ωB97M-V/SMD//B3LYP-D4 run on H3PO4-assisted hydrolysis of the Si-O bond of Si(OH)F2-OH in aqueous solution, with 3 extra explicit water molecules and 1 M etchant, via an associative route (remark: this method missed its lab check; a structure keeps a stray imaginary mode) finished: electronic energy of the reactant complex relative to the isolated reactants = -52.5 kJ/mol, electronic energy of the second intermediate (adduct) relative to the isolated reactants = -34.6 kJ/mol
DFT (r2SCAN) run on zircon-type hafnium(IV) silicate, (B_Si + Ti_Hf) complex, charge -1, C2v symmetry, local vibrational mode: the 2nd highest of 4, in a phonon gap finished: fraction of the mode's kinetic energy localized on the defect's B atom = 0.48, fractional contribution to the mode's kinetic energy from the larger contributor of 2 oxygen atoms 1.52 Å from the defect's boron = 0.08, proportion of the vibrational mode's kinetic energy carried by an O neighbour 1.52 Å away from the B of the defect (lesser share of 2 such neighbours) = 0.08, squared amplitude of the normalized mass-weighted eigenvector on a nearby O atom (larger value of 2 such atoms) = 0.07, fraction of the mode's kinetic energy on a nearby O atom (smaller contribution of 2 such atoms) = 0.06, fractional contribution to the mode's kinetic energy from the larger contributor of 2 oxygen atoms 1.48 Å from the defect's boron = 0.02